Calculated properties

| Crystal | Symmetry | Theory | Harmonic mean of the directional hole effective masses [m0] | E_mix (ref. GaAlAsSb and GaAlPSb, both P3m1) [meV per atom] | Polycrystalline shear modulus in the Voigt-Reuss-Hill approximation [GPa] | Hill Young's modulus EH [GPa] | Highest zone-center phonon frequency of the computed cell [1/cm] | Hill-averaged Poisson ratio |
|---|---|---|---|---|---|---|---|---|
| Ga3Al3AsP2Sb3 | P31m | PBE+D3(BJ) | 0.164 | -1.492 | 36.79 | 92.60 | 384.8 | 0.259 |